DFT results

aniline adsorbed on graphite(0001), coverage 0.77 per nm², intact by r²SCAN+rVV10 → d_min(C_ads···C_surf), nonbonded 3.29 Å